compound; space group; case; functional; result
orthorhombic As2CaNi; Cmcm; -; DFT (r2SCAN); volume per atom 19 Å^3/atom
tetragonal NbRu5Sc2Si2; P4/mbm; -; DFT (r2SCAN); "intensity reflection coefficient at 450 nm 53 %; intensity reflection coefficient at 550 nm 55 %; intensity reflection coefficient at 633 nm 51 %; intensity reflection coefficient at 650 nm 50 %"
rhombohedral Ir2NiY4; R-3m; 193Ir Mössbauer resonance; DFT (r2SCAN); δIS (Ir, rel. to Ir metal) 2.41 mm/s
monoclinic MnNa3Sb2Se6; C2/m; -; DFT (r2SCAN); magnetic moment 0.4 μ_B/atom